Sr₂Ca₂As₂O (space group Cmm2, orthorhombic), -1% (100) biaxial strain / DFT-r2SCAN / maximum first-shell bond length around strontium: 2.725 Å / strain perpendicular to the (100) plane: 0.585 %
SrHfMo₂P₆ (space group Pma2, orthorhombic), +0.5% (001) biaxial strain / DFT-PBEsol / maximum first-shell bond length around strontium: 3.302 Å / strain perpendicular to the (001) plane: -0.276 %
BaSrTi₂O₆ (space group Amm2, orthorhombic), at 4 gigapascals / DFT-PBEsol / maximum first-shell bond length around strontium: 2.820 Å / dilatation ΔV/V: -2.497 %
SrI₂ (space group Pnma, orthorhombic), under uniaxial strain of -0.75% in the [100] direction / DFT-PBE / maximum first-shell bond length around strontium: 3.489 Å / average transverse strain: 0.220 %